Calculations on the surface reaction SiHCH3_ads → CH3_ads + SiH_ads over Ru(0001) with harmonic transition-state theory on RPBE//rev-vdW-DF2 (remark: a bond is so stretched that an adsorbate may be little more than its pieces; the barrier may be far too high, as the path may not begin at the reactant's lowest pose) yield a base-10 logarithm of the forward reaction rate constant in s⁻¹ at 200 °C of -1.2, a base-10 logarithm of the forward reaction rate constant in s⁻¹ at 300 °C of 1.1 and a base-10 logarithm of the forward reaction rate constant in s⁻¹ at 400 °C of 2.8.